First-principles data

Calculations on rock salt AlN (+1% biaxial strain in the (001) plane, other dimensions held) with DFT (r2SCAN) yield an avg. NN distance r_NN of 2.017 Å, a shortest N–neighbor distance in the first coordination shell of 2.017 Å and a maximum distance from N to its first-shell neighbors of 2.037 Å.

With DFT (r2SCAN), we obtain for MgSrAsO4F (C2/c, #15) (on the lattice of CaMgAsO4F) an avg. NN distance r_NN of 1.818 Å and an average distance from the Sr site to its 7 nearest neighbors of 2.513 Å.

Calculations on SnSi3 (R3m, #160) (+1.6% biaxial strain in the (0001) plane, other dimensions held) with DFT (r2SCAN) yield an avg. NN distance r_NN of 2.435 Å, a shortest Si–neighbor distance in the first coordination shell of 2.355 Å and a maximum distance from Si to its first-shell neighbors of 2.617 Å.

Calculations on Cu2InGaS4 (I-4) (+1.8% shear strain between [001] and [110]) with hybrid DFT (HSE06) yield an avg. NN distance r_NN of 2.328 Å, a shortest Cu–neighbor distance in the first coordination shell of 2.326 Å and a maximum distance from Cu to its first-shell neighbors of 2.350 Å.

Calculations on GaZr2Sb3 (P-4m2, #115) (+3.6% shear strain between [100] and [001]) with DFT (r2SCAN) yield an avg. NN distance r_NN of 2.908 Å, a shortest Sb–neighbor distance in the first coordination shell of 2.777 Å and a maximum distance from Sb to its first-shell neighbors of 3.537 Å.

Calculations on AlAgS2 (C2, #5) (on the lattice of AuAlS2) with DFT (PBEsol) yield an avg. NN distance r_NN of 2.303 Å and an average distance from the Ag site to its 2 nearest neighbors of 2.460 Å.

With DFT (r2SCAN), we obtain for NbTaHfC3 (Imm2, #44) (-1.5% uniaxial strain along [100], other dimensions held) an avg. NN distance r_NN of 2.233 Å, a shortest Ta–neighbor distance in the first coordination shell of 2.218 Å and a maximum distance from Ta to its first-shell neighbors of 2.262 Å.

Calculations on LiScPtSn (F-43m) (+3% biaxial strain in the (001) plane, other dimensions held) with DFT (r2SCAN) yield an avg. NN distance r_NN of 2.865 Å, a shortest Sc–neighbor distance in the first coordination shell of 2.865 Å and a maximum distance from Sc to its first-shell neighbors of 2.865 Å.

With DFT (r2SCAN), we obtain for Bi4Te3O4 (Amm2, #38) (on the lattice of Bi4Se3O4) an avg. NN distance r_NN of 2.455 Å and an average distance from the Te site to the atoms in its nearest-neighbour shell of 3.091 Å.

With DFT (r2SCAN), we obtain for GeTiO4 (Pmmm, #47) (on the lattice of GeSiO4) an avg. NN distance r_NN of 1.820 Å and an average distance from the Ti site to its 6 nearest neighbors of 1.852 Å.

Calculations on bismuthinite (Bi2S3) (Pnma, #62) (+1.2% shear strain between [010] and [100]) with HSE06+D3 yield an avg. NN distance r_NN of 2.626 Å, a shortest S–neighbor distance in the first coordination shell of 2.584 Å and a maximum distance from S to its first-shell neighbors of 3.032 Å.

With DFT (r2SCAN), we obtain for Hf2Ta3Pt (R-3m) (on the lattice of Hf2V3Pt) an avg. NN distance r_NN of 2.701 Å and an average distance from the Ta site to its 6 nearest neighbors of 2.570 Å.

Calculations on RhMoTa6 (Cmmm, #65) (on the lattice of V6MoRh) with DFT (r2SCAN) yield an avg. NN distance r_NN of 2.578 Å and an average distance from the Ta site to the atoms in its nearest-neighbour shell of 2.677 Å.

Calculations on LaPd2Ga (P63/mmc) (on the lattice of ScPd2Ga) with DFT (r2SCAN) yield an avg. NN distance r_NN of 2.629 Å and an average distance from the La site to its 8 nearest neighbors of 2.858 Å.

Calculations on TlK2AsCl6 (R3, #146) (+1.6% biaxial strain in the (11-20) plane, other dimensions held) with hybrid DFT (HSE06) yield an avg. NN distance r_NN of 2.688 Å, a shortest As–neighbor distance in the first coordination shell of 2.412 Å and a maximum distance from As to its first-shell neighbors of 2.636 Å.

With DFT (PBEsol), we obtain for CdInMn (Pmmm, #47) (on the lattice of MnInAl) an avg. NN distance r_NN of 2.604 Å and an average distance from the Cd site to its 6 nearest neighbors of 2.655 Å.

With DFT (r2SCAN), we obtain for RuB2 (Pmmn, #59) (+1% biaxial strain in the (100) plane, other dimensions held) an avg. NN distance r_NN of 1.942 Å, a shortest B–neighbor distance in the first coordination shell of 1.828 Å and a maximum distance from B to its first-shell neighbors of 1.895 Å.

With DFT (r2SCAN), we obtain for HgZnSn2As4 (I-4) (on the lattice of HgZnSn2Sb4) an avg. NN distance r_NN of 2.745 Å and an average distance from the As site to its 4 nearest neighbors of 2.784 Å.

With DFT (r2SCAN), we obtain for Ga2In3As4Sb (R3m, #160) (+2% biaxial strain in the (0001) plane, other dimensions held) an avg. NN distance r_NN of 2.586 Å, a shortest As–neighbor distance in the first coordination shell of 2.469 Å and a maximum distance from As to its first-shell neighbors of 2.669 Å.

Calculations on ZnMgSSe (P-4m2, #115) (+3% biaxial strain in the (001) plane, other dimensions held) with DFT (r2SCAN) yield an avg. NN distance r_NN of 2.474 Å, a shortest Se–neighbor distance in the first coordination shell of 2.502 Å and a maximum distance from Se to its first-shell neighbors of 2.595 Å.

With DFT (r2SCAN), we obtain for SrYAg2 (P4/mmm) (on the lattice of SrCaAg2) an avg. NN distance r_NN of 3.188 Å and an average distance from the Y site to its 8 nearest neighbors of 3.112 Å.

With DFT (r2SCAN), we obtain for Ga2NbMg (P4/mmm, #123) (on the lattice of MgZrGa2) an avg. NN distance r_NN of 2.907 Å and an average distance from the Nb site to its 12 nearest neighbors of 2.932 Å.

Calculations on Mo2HfCN2 (I4mm, #107) (on the lattice of HfNb2CN2) with DFT (r2SCAN) yield an avg. NN distance r_NN of 2.140 Å and an average distance from the Mo site to its 6 nearest neighbors of 2.266 Å.

Calculations on NaKRbAs (F-43m, #216) (on the lattice of RbKNaSb) with DFT (PBEsol) yield an avg. NN distance r_NN of 3.524 Å and an average distance from the As site to its 8 nearest neighbors of 3.524 Å.